Computed values

r2SCAN+rVV10 run on ZrMnSr2Se5 [No. 36] finished: CBM effective mass = 0.57 m0
r2SCAN+U run on BaCoV2O8 [P-3] finished: CBM effective mass = 14.00 m0
r2SCAN+rVV10 run on C16H14 [No. 15] finished: CBM effective mass = 1.10 m0
DFT (r2SCAN) run on ZnK2GeO4 [No. 29] finished: CBM effective mass = 0.41 m0